First-principles data

Within PBEsol, V2FeNi9 (Immm) is found to have a ΔE_mix vs. I4/mmm VNi3 and I4/mmm FeNi3 of 12.95 meV per atom, a Poisson's ratio (Hill) of 0.300, a polycrystalline P-wave velocity of 6.529 km s⁻¹, a transverse elastic wave velocity in the polycrystal of 3.490 km s⁻¹ and a Debye characteristic temperature from elastic data of 526.7 K.